Simulation summary

With r²SCAN ΔSCF, we obtain for an O atom (of a hydroxyl; neighbours Ga at 1.88 Å (which has 4 O), Zn at 2.09 Å (5 O), Zn at 2.25 Å (5 O); H at 0.974 Å; 0.97 Å from the defect) at interstitial H (charge +1; as a hydroxyl; nearest metals Ga at 2.4 Å, Zn at 2.5 Å, Zn at 2.7 Å, Zn at 2.8 Å and Ga at 3.0 Å) in InGaZnO4 in the amorphous phase (remark: a learned potential made the glass; without the cell's charged background, about 0.2 eV higher per unit of positive charge) an oxygen 1s core-level binding energy minus its mean value in the film without defects of 1.91 eV.